We ran r2SCAN on PdO2F (C2221) and found that its cell volume per atom is 11.5 A^3/atom. When YCoIrGe2 (I-4m2) is calculated with PET-OMat-S (machine-learned potential), the elastic constant C44 is 69.11 GPa, the Poisson's ratio (Voigt–Reuss–Hill average) is 0.284, the isotropic aggregate VP is 4.872 km s⁻¹, the isotropic aggregate VS is 2.677 km s⁻¹ and the Debye temperature (elastic) is 345.7 K. We ran PBEsol on Sn5Ge2Pb3 (Imm2) (remark: without LO-TO splitting) and found that its highest optical phonon frequency at Γ is 207 cm⁻¹. We ran EAM (force field) on MgTi2Cu3 (P4/mmm) (on the lattice of MgTi2Pd3) (remark: doubtful: it relaxed to a cell whose proportions differ from the given one's by over 8%; without LO-TO splitting) and found that its highest optical phonon frequency at Γ is 246 cm⁻¹.